Computed values

Co2PdTe4 (Fd-3m) by PBEsol + SOC -> resistivity at 300 K 55.0 μΩ cm
Tl2GeS3 (P-1, triclinic) by r2SCAN and r2SCAN+rVV10 -> highest polar longitudinal frequency 438 cm-1
Tm2O2(CN2) (P-3m1, trigonal) by r2SCAN -> highest phonon frequency 2240 cm-1, highest longitudinal phonon frequency at gamma 2240 cm-1, mean phonon frequency 460 cm-1, Debye temperature of the mean phonon frequency 883 K, widest phonon gap 718 cm-1, zero point energy 85.6 meV/atom
Ba2Sr2As2O (I4/mmm, tetragonal) by r2SCAN+rVV10 -> rms displacement along one axis at 0 K (Ba) 0.043 Å, rms displacement along one axis at 0 K (Sr) 0.044 Å, rms displacement along one axis at 0 K (As) 0.046 Å, rms displacement along one axis at 0 K (O) 0.067 Å